Calculated properties

- amorphous InGaZnO4, O atom (bonded to 1 In, 1 Ga and 1 Zn at 1.87 to 2.09 Å), no defects, quench #1: LAK on r²SCAN geometries (remark: such values missed their lab check; a learned potential made the glass) NQCC C_Q for ¹⁷O 4.04 MHz